compound & symmetry & theory & Heyd–Scuseria–Ernzerhof (HSE06) bulk modulus B [GPa] & G$_{HSE06}$ [GPa] & elastic modulus E at the HSE06 level [GPa] \\
\hline
Na24BeTe7F12 & P-43m & HSE & 33 & 22 & 53 \\